r2SCAN predicts that a C atom occupying a P lattice site in Na4HgP2 (#166) (1 in every 8 substituted) has a lattice constant a of 4.931 Å, a lattice constant c of 25.21 Å, a mean distance from the doped site to its nearest neighbour of 2.077 Å and a change in volume per atom of -3.177 %.